Calculated properties

HSE06 ΔSCF on r²SCAN geometries predicts that a Zn atom (with a share of the trapped electrons; neighbours O at 1.98, 2.01 and 2.04 Å; nearest metal Ga at 2.82 Å; 1.65 Å from the defect) at an O vacancy (charge 0; the missing O was bonded to 2 Ga and 1 Zn; nearest metals Ga at 1.6 Å, Zn at 1.6 Å, Ga at 1.7 Å, Zn at 3.1 Å and In at 3.3 Å) in am-InGaZnO$_4$ (remark: not checked against measurements; a learned potential made the glass) has a Zn 2p XPS binding energy shift vs. the mean over Zn atoms in the defect-free film of 0.15 eV.